perovskite SrTiO$_3$:Ca (4 Ca_Sr per 8 f.u.), one quasi-random cell, (001) film at 0% biaxial strain, space group Pm, pseudocubic axes a ≤ b, single domain at 0 K and fixed strain
functional: DFT-LDA
remark: the same calculation in r2SCAN+rVV10 missed its lab check; the perovskite cell's tilts and polarity may come from its cation order; for one orientation of the dopants; the cell is polar, so this may be a frozen ferroelectric's response; omits the quantum motion that keeps real SrTiO3 non-polar
smallest principal static dielectric constant ε$_s$,min: 50.9
intermediate principal static dielectric constant: 129
maximum static dielectric eigenvalue ε$_{max}$: 388

superlattice of alternating rutile TiO$_2$ and ZrO$_2$ layers in the (101) orientation, 1 and 1 cation planes in turn, stress-free, space group Pc, the ideal rutile cell's axes, single domain at 0 K and fixed strain
functional: GGA-PBEsol
remark: the same calculation in r2SCAN+rVV10 missed its lab check; the cell is polar, so this may be a frozen ferroelectric's response; undoped rutile TiO2 comes out much too soft
smallest principal static dielectric constant ε$_s$,min: 38.6
intermediate principal static dielectric constant: 48.5
maximum static dielectric eigenvalue ε$_{max}$: 66.7

perovskite compound SrTiO$_3$, (111) film at +0.5% biaxial strain, space group Cc, pseudocubic axes a ≤ b ≤ c, single domain at 0 K and fixed strain
functional: GGA-PBEsol
remark: the same calculation in r2SCAN+rVV10 missed its lab check; a very soft mode makes the permittivity uncertain normal to the film; functionals disagree over twofold along one direction; functionals disagree on how polar it is; the cell is polar, so this may be a frozen ferroelectric's response; its symmetry isn't settled; omits the quantum motion that keeps real SrTiO3 non-polar
smallest principal static dielectric constant ε$_s$,min: 129
intermediate principal static dielectric constant: 191
maximum static dielectric eigenvalue ε$_{max}$: 435

rutile polymorph of TiO$_2$, (101) film at +3% biaxial strain, space group P1, the ideal rutile cell's axes, single domain at 0 K and fixed strain
functional: DFT-LDA
remark: the same calculation in r2SCAN+rVV10 missed its lab check; undoped rutile TiO2 comes out much too soft
smallest principal static dielectric constant ε$_s$,min: 119
intermediate principal static dielectric constant: 174
maximum static dielectric eigenvalue ε$_{max}$: 570

rutile-type TiO$_2$ with 1 Be and 2 Ta substituted on the Ti sublattice per 16-formula-unit cell, lowest arrangement found, stress-free, space group Cm, the ideal rutile cell's axes a ≤ b, single domain at 0 K and fixed strain
functional: GGA-PBEsol
remark: the same calculation in r2SCAN+rVV10 missed its lab check; the rutile cell is partly reconstructed; the rutile cell can't hold a distortion that may lower it; the cell is polar, so this may be a frozen ferroelectric's response; undoped rutile TiO2 comes out much too soft
smallest principal static dielectric constant ε$_s$,min: 106
intermediate principal static dielectric constant: 141
maximum static dielectric eigenvalue ε$_{max}$: 288

perovskite compound BiAlO$_3$, stress-free, space group R3c, pseudocubic axes a ≤ b ≤ c, single domain at 0 K and fixed strain
functional: r2SCAN+rVV10 with PBEsol's Born charges and ε∞
remark: not checked against measurements; the cell is polar, so this may be a frozen ferroelectric's response
smallest principal static dielectric constant ε$_s$,min: 32.2
intermediate principal static dielectric constant: 64.5
maximum static dielectric eigenvalue ε$_{max}$: 64.7